| Compound | System | Functional | net charge on the Ru atom in reactant 1 by Hirshfeld partitioning [e] | R_S–H (reacting bond in reactant 2) [Å] | Mayer bond order in reactant 2 of the S–H bond involved in the reaction | Hirshfeld (stockholder) charge of sulfur in the second reactant [e] |
|---|---|---|---|---|---|---|
| gas-phase oxidative addition Ru(chd)(CO)2 + H2S → RuH(chd)(SH)(CO)2 | chd: 1,3-cyclohexadiene | ωB97X-D3(BJ) | 0.30 | 1.34 | 0.99 | -0.13 |